When one Kr atom in BPSG dielectric containing three boron and two phosphorus atoms per 14 silicon atoms (represented by Si28B6P4O75) (transition state of the bottleneck hop in one glass model, through a ring of 7 Si, 1 B, 3 P and 11 O, centred 2.3 Å from the closest atom of the undistorted host, tightest contact 2.76 Å from guest Kr to host O) is calculated with r²SCAN+rVV10 (remark: the glass is a bond-switching model), the Bader charge on Kr is 0.02 e, the largest atomic displacement u_max (glass atoms only) is 0.69 Å and the glass-network distortion energy ΔE_dist is 0.64 eV.
When one Kr atom in Si27C18O45H54 model of organosilicate glass (SiCOH) with a methyl-to-silicon ratio of 2:3 (most stable site in a single supercell, center 3.06 Å from the nearest unperturbed host atom, shortest guest–host distance d(Kr–H) = 3.27 Å, static) is calculated with r²SCAN+rVV10 (remark: the glass is a bond-switching model), the Bader charge on Kr is 0.01 e, the largest atomic displacement u_max (glass atoms only) is 0.38 Å and the glass-network distortion energy ΔE_dist is 0.01 eV.
When one Kr atom in low-density amorphous SiO2 (most stable site in a single supercell, center 3.35 Å from the nearest unperturbed host atom, shortest guest–host distance d(Kr–O) = 3.38 Å, static) is calculated with r²SCAN+rVV10 (remark: the glass is a bond-switching model), the Bader charge on Kr is 0.01 e, the largest atomic displacement u_max (glass atoms only) is 0.03 Å and the glass-network distortion energy ΔE_dist is 0.00 eV.
We ran r²SCAN+rVV10 on one Kr atom in amorphous SiCN:H dielectric whose H atomic fraction is 39% (represented by Si36N22C28H54) (most stable site in a single supercell, center 2.71 Å from the nearest unperturbed host atom, shortest guest–host distance d(Kr–H) = 2.75 Å, static) (remark: the glass is a bond-switching model) and found that its Bader charge on Kr is 0.00 e, its largest atomic displacement u_max (glass atoms only) is 0.07 Å and its glass-network distortion energy ΔE_dist is 0.01 eV.